SiGe (Pnnm, no. 58), phosphorus incorporated on the germanium sublattice, substitution level 1/16; r²SCAN; cell length a: 5.526 Å; lattice parameter b: 7.816 Å; lattice constant c: 3.906 Å; mean distance between the dopant and its 4 nearest neighbours: 2.363 Å; volumetric strain based on volume per atom: -1.051 %
RuWO<sub>5</sub> (Pmma, no. 51), (100) surface plane, 9.6-Å-thick slab; rev-vdW-DF2 (remark: doubtful: it includes the strain energy of another functional's geometry); E<sub>surf</sub>: 1.05 J/m2
SnSb<sub>4</sub>Se<sub>7</sub> (P2<sub>1</sub>/m, no. 11), aluminum incorporated on the tin sublattice, substitution level 1/4; r2SCAN+rVV10; substitution energy E<sub>sub</sub>: 0.06 eV
Zr4N3 (I4/mmm); PET-OMat-S (machine-learned potential) (remark: without LO-TO splitting); highest phonon wavenumber at q = 0 (without LO–TO splitting): 561 1/cm
NiCu8 (I4/mmm); r²SCAN; formation energy per atom: 0.01 eV/atom
Mn<sub>2</sub>CrCGe (I4/mcm, no. 140); SevenNet-l3i5 (machine-learned potential); volume: 11.1 Å3/atom
MnAgIn<sub>2</sub>Se<sub>2</sub>S<sub>2</sub> (Fmm2, no. 42); MACE-MPA-0 (machine-learned potential); bulk modulus B: 41 GPa
La<sub>3</sub>Y<sub>5</sub>S<sub>8</sub> (R-3m, no. 166); r2SCAN+SOC; D(E) averaged from about 0.4 eV below to about 0.4 eV above E<sub>F</sub>: 0.481 states/eV per atom
silver indium diselenide (R-3m, no. 166), arsenic incorporated on the indium sublattice, substitution level 1/7; r2SCAN+rVV10; substitution energy E<sub>sub</sub>: 1.29 eV
Hg<sub>3</sub>Zn<sub>2</sub>Te<sub>5</sub> (C2, no. 5), (100) surface plane, 10.0-Å-thick slab; r2SCAN+D3(BJ); electron affinity χ: 3.93 eV
YZr<sub>3</sub>Al<sub>8</sub> (P3m1, no. 156), vanadium incorporated on the zirconium sublattice (next to 12 Al, 3 Y and 1 Zr), substitution level 1/9; GGA-PBEsol; substitution energy E<sub>sub</sub>: 1.73 eV
tantalum(IV) sulfide (R-3m, no. 166), tungsten incorporated on the tantalum sublattice, substitution level 1/8; LDA; D(E) averaged from about 0.4 eV below to about 0.4 eV above E<sub>F</sub>: 0.468 states/eV per atom
Ti<sub>2</sub>PtAl<sub>3</sub> (P6<sub>3</sub>/mmc, no. 194), (10-10) surface plane, 8.9-Å-thick slab; PBEsol+DMFT; largest long-lived d-shell local moment in the paramagnetic state: 0.420 μB; largest instantaneous d-electron local moment: 1.692 μB; quasiparticle mass enhancement: 1.334
Co<sub>2</sub>Cu<sub>5</sub> (I4/mmm, no. 139), (110) surface plane, 8.8-Å-thick slab; vdW-DF-cx; magnetic moment: 0.47 μ_B/atom
Pb6CdTe7 (I4/mmm), neutral Pb vacancy (site 3 of 3), 28-atom cell; GGA-PBEsol (remark: doubtful: the moment doesn't fit the electron count, so bands are partly filled on this k-mesh); M<sub>tot</sub> per cell: 0.860 μB; max. atomic spin moment m<sub>s</sub>: 0.227 μB
CaSn<sub>2</sub>S<sub>4</sub> (Ama2, no. 40), neutral sulfur vacancy (3-fold site), 28-atom host supercell; HSE; average outward displacement of the defect's nearest neighbors: -0.588 Å; maximum host-atom displacement: 0.661 Å
ZrVMoGe2 (Pmc21); r²SCAN; mean separation ⟨d⟩ between zirconium and its 6 closest neighbors: 2.744 Å
Sr<sub>4</sub>GeTeI<sub>2</sub> (P2/m, no. 10), neutral iodine-on-tellurium antisite defect, relative to the pure elements, supercell of 32 atoms; HSE (remark: doubtful: it includes the strain energy of another functional's geometry); formation energy E<sub>f</sub>: 1.32 eV
NaAu<sub>3</sub>HfTe<sub>4</sub> (P-43m, no. 215); r2SCANh; computed max. energy gap near E<sub>F</sub>: 1.382 eV; computed E<sub>LUMO</sub> − E<sub>HOMO</sub>: 1.382 eV
Pd3Ag (P63/mmc), (0001) surface, 6.9 Å film; r²SCAN; D(E) averaged from about 0.2 eV below to about 0.2 eV above E<sub>F</sub>: 1.380 states/eV per atom
Mg<sub>3</sub>La<sub>3</sub>Ir<sub>2</sub>Au (P31m, no. 157), neutral magnesium-on-iridium antisite defect, 27-atom host supercell; HSE; D(E) averaged from about 0.4 eV below to about 0.4 eV above E<sub>F</sub>: 0.584 states/eV per atom
TaV<sub>2</sub>N (C2/m, no. 12), (010) surface plane, 8.7-Å-thick slab; LDA; D(E) averaged from about 0.2 eV below to about 0.2 eV above E<sub>F</sub>: 0.855 states/eV per atom
GaB<sub>4</sub>As<sub>5</sub> (Imm2, no. 44), (100) surface plane, 5.2-Å-thick slab; HISS (remark: doubtful: it includes the strain energy of another functional's geometry); E<sub>surf</sub>: 1.32 J/m2
Pt<sub>2</sub>Sn<sub>3</sub> (R-3c, no. 167), (10-11) surface plane, 8.3-Å-thick slab; HSE; computed band gap: 0.00 eV